K2Cr2VS6 (C2/m, no. 12) was studied in DFT-r2SCAN, where its formation energy equals -1.21 eV/atom. LiTl2InCl6 (Fm-3m) was studied in r2SCAN+rVV10, where its formation energy equals -1.52 eV/atom.